DFT results

crystal & method & net spin moment [μB/atom] \\
\hline
olivine-type Ca2GeS4 & r²SCAN+rVV10 & 0.00 \\